[r2SCAN+D3(BJ)-ATM] TiS3 (titanium trisulfide) [P21/m, No. 11], P_{S} center (site 2 of 3), 1 in 24: theoretical energy gap between occupied and unoccupied states = 0.000 eV
[mBJ] CsCl-type ZnTi: theoretical energy gap between occupied and unoccupied states = 0.000 eV